Simulation summary

## Fe5CoAl6 in P2/m, (20-1) surface
r²SCAN results
E$_{surf}$: 1.88 J/m2

## C$_{3}$AsN$_{3}$F$_{8}$ in C2/c, #15, (11$\bar{1}$) face
r2SCAN+rVV10 results
E$_{surf}$: 0.11 J/m2

## VSe$_{2}$I$_{2}$ in C2/m, #12, (110) face
r2SCAN+D4 results
E$_{surf}$: 0.17 J/m2

## Ni8GeSi7 in P-1, (02-1) surface, no spin
r²SCAN results
E$_{surf}$: 1.88 J/m2

## ordered NiSn$_{0.25}$Ge$_{0.75}$ in P2$_{1}$/m, #11, (102) face, non-spin-polarized
r²SCAN results
E$_{surf}$: 1.32 J/m2

## InGa3As4 in I-42m, (001) surface
r²SCAN results
E$_{surf}$: 0.86 J/m2

## Mn2VGe in Fm-3m, (100) surface
r²SCAN results
E$_{surf}$: 1.50 J/m2

## Ni$_{2}$Ga$_{2}$Ge in P$\bar{3}$m1, #164, (10$\bar{1}$0) face, non-spin-polarized
GGA-PBEsol results
E$_{surf}$: 1.16 J/m2

## CsAg2In in Pmmn, (001) surface
r²SCAN results
E$_{surf}$: 0.18 J/m2

## tetragonal WO$_{3}$ in P4/nmm, #129, (112) face
r²SCAN results
E$_{surf}$: 0.52 J/m2

## Ag$_{2}$HgSnSe$_{2}$S$_{2}$ in C2, #5, (001) face
r2SCAN+rVV10 results
E$_{surf}$: 0.41 J/m2

## Ag3PO4 in P-43n, (100) surface
r²SCAN results
E$_{surf}$: 0.52 J/m2

## La2HgO2S2 in C2/m, (20-1) surface
r²SCAN results
E$_{surf}$: 0.61 J/m2

## Mn$_{2}$VAl in Fm$\bar{3}$m, #225, (100) face
r²SCAN results
E$_{surf}$: 1.93 J/m2

## Th$_{5}$AsS$_{4}$ in Immm, #71, (011) face
GGA-PBEsol results
E$_{surf}$: 1.21 J/m2

## Cu$_{2}$In$_{2}$Te$_{3}$S in C2, #5, (001) face
r2SCAN+rVV10 results
E$_{surf}$: 0.57 J/m2

## Rh$_{2}$Ge in Pnma, #62, (112) face
r²SCAN results
E$_{surf}$: 1.82 J/m2

## Ti$_{5}$Ga$_{3}$Al in P6$_{3}$/mcm, #193, (0001) face
r²SCAN results
remark: perhaps lowered by a distortion
E$_{surf}$: 1.87 J/m2

## LaBi$_{3}$Te$_{6}$ in R3m, #160, (10$\bar{1}$7) face
r²SCAN results
remark: may be polar
E$_{surf}$: 0.39 J/m2

## Ca$_{2}$Al$_{7}$ in R$\bar{3}$m, #166, (01$\bar{1}$2) face
r²SCAN results
E$_{surf}$: 0.89 J/m2

## diamond cubic Si in Fd-3m, (110) surface
r²SCAN results
E$_{surf}$: 1.73 J/m2
observed: surface energy 1.81 J/m² (single crystal, (110) face, double cantilever beam)

## HgCd$_{2}$S$_{3}$ in Cc, #9, (101) face
r2SCAN+rVV10 results
E$_{surf}$: 0.51 J/m2

## sulvanite-type Cu$_{3}$NbSe$_{4}$, (311) face
r²SCAN results
remark: may be polar
E$_{surf}$: 0.61 J/m2

## TaSi$_{15}$B$_{8}$P$_{8}$ in C2, #5, (111) face
r²SCAN results
remark: perhaps lowered by a distortion
E$_{surf}$: 1.47 J/m2